First-principles data

According to MS2, KPo₂Y (space group P6₃/mmc, No. 194) has a calculated band gap of 1.22 eV.
According to SevenNet-l3i5 (machine-learned potential), Au₂Ga₂SeTe₃ (space group C2, No. 5) (-1.2% (001) biaxial strain) has a lowest optical phonon at the zone centre (negative if imaginary) of 11.57 cm⁻¹.
According to DFT-PBEsol, Ti3CuN2 (space group P63/mmc) has a lowest optical phonon at the zone centre (negative if imaginary) of 54.78 cm⁻¹.
At the DFT (LDA) level, In3Al2P4Sb (space group R3m) (remark: doubtful: it includes the strain energy of another functional's geometry) shows a formation energy of -0.27 eV per atom.
According to optB86b-vdW, GaSnSb (space group P-3m1) (+3% uniaxial strain along [1-100]) has a density of states within about 0.2 eV of the Fermi level of 0.058 states/eV per atom, an energy relative to the unstrained cell of 4.545 meV/atom and a uniaxial stress, positive in tension of 1.609 GPa.
At the GFN1-xTB (tight binding) level, BGa₅N₆ (space group P3m1, No. 156) shows a lowest optical phonon at the zone centre (negative if imaginary) of 54.91 cm⁻¹.
According to LAK, Ba2HfOS3 (space group Immm) has a formation energy of -2.64 eV per atom.
According to SCAN, Rb2LaYO4 (space group P2/m) has an electron effective mass of 0.63 electron masses.
According to DFT-HSE06, CsO₄TaTl₂ (space group Cm, No. 8) has a formation energy of -1.85 eV per atom.
At the DFT-PBEsol level, AgAl₂CuTe₄ (space group I-4, No. 82) (remark: without LO-TO splitting) shows a highest zone-center phonon of 317 cm⁻¹.
According to DFT-PBEsol, AlN₄Sc₂Y (space group Cmmm, No. 65) has a lowest optical phonon at the zone centre (negative if imaginary) of 127.4 cm⁻¹.
At the DFT-HSE06 level, W3Ta8Mo (space group Immm) (at 16 GPa) shows a density of states within about 0.4 eV of the Fermi level of 0.736 states/eV per atom.